[r2SCAN] Ag47BiS24(100) slab (Amm2): E_surf = 0.40 J/m2
[r2SCAN] GaAlP2 (Pna2_1): ρ_calc = 3.22 g/cc, E_coh = 3.92 eV atom⁻¹
[r2SCAN+rVV10] CdBe3Se4 (Pna2_1): elastic shear modulus = 39 GPa, Young modulus = 100 GPa
[r2SCAN] Ni2RuRe3O11F (Cm): net magnetic moment μ = 0.11 μ_B/atom
[r2SCAN] NaAlSiO4 (I-4): formation energy = -2.98 eV atom⁻¹ [experimental value: NaAlSiO4 (phase not stated): formation enthalpy = -2092.8 kJ/mol (298 K)]
[r2SCAN] AgCuZnSiS4(101) slab (I-4): E_surf = 0.49 J/m2
[r2SCAN+rVV10] rhombohedral Bi(01-15) slab: WF = 4.23 eV [experimental value: Bi (A7, R-3m): work function = 4.36 eV (photoelectric)]
[r2SCANh] Sc2Te3 (R-3m): theoretical band gap E_g = 1.33 eV